First-principles data

Within DFT (r2SCAN), the (103) surface of Sc2SnO2 in I4/mmm is found to have a surface energy per unit area of 0.81 J/m2.